Simulation summary

the aqueous equilibrium [Ga(H2O)6]³⁺ + S2O3²⁻ ⇌ [Ga(S2O3)(H2O)5]⁺ + H2O (ligand, in any protonation state: thiosulfate) was studied in ωB97M-V/SMD//B3LYP-D4 with 12 explicit outer waters (remark: this method missed its lab check; the method's mean absolute error on like measurements is 1.8 log units), where its log10 K_assoc at T = 25 °C equals -0.4 and its ΔG°_rxn(25 °C) equals 2.1 kJ mol⁻¹.
Within RPBE on r2SCAN+rVV10 geometries, one Pt atom on defect-free freestanding single-layer 1H-MoSe2 (remark: not checked against measurements; the top is a crossing of two electronic states; assumes that the spin changes freely) is found to have an energy barrier for passing through the monolayer from the landing site of 2.69 eV.